According to rev-vdW-DF2, RuOF_ads on ruthenium (0001) (remark: this method missed its lab check on binding energies) has an adsorption Gibbs free energy ΔG_ads(T, p) at T = 200 °C and p = 10 Pa, harmonic approximation of -3.60 eV, an adsorption Gibbs free energy ΔG_ads(T, p) at T = 300 °C and p = 10 Pa, harmonic approximation of -3.33 eV and an adsorption Gibbs free energy ΔG_ads(T, p) at T = 400 °C and p = 10 Pa, harmonic approximation of -3.06 eV. According to optB88-vdW//rev-vdW-DF2, AlCl_ads on molybdenum (110) (remark: the same calculation in rev-vdW-DF2 missed its lab check on binding energies; some starts fell apart, so it may be short-lived) has an adsorption Gibbs free energy ΔG_ads(T, p) at T = 200 °C and p = 10 Pa, harmonic approximation of -1.50 eV, an adsorption Gibbs free energy ΔG_ads(T, p) at T = 300 °C and p = 10 Pa, harmonic approximation of -1.27 eV and an adsorption Gibbs free energy ΔG_ads(T, p) at T = 400 °C and p = 10 Pa, harmonic approximation of -1.05 eV. According to rev-vdW-DF2, the SiHCl₃ adsorbate on a Mo/Si-terminated (110) slab of tetragonal MoSi₂ (remark: this method missed its lab check on binding energies) has an adsorption Gibbs free energy ΔG_ads(T, p) at T = 200 °C and p = 10 Pa, harmonic approximation of -0.60 eV, an adsorption Gibbs free energy ΔG_ads(T, p) at T = 300 °C and p = 10 Pa, harmonic approximation of -0.34 eV and an adsorption Gibbs free energy ΔG_ads(T, p) at T = 400 °C and p = 10 Pa, harmonic approximation of -0.10 eV.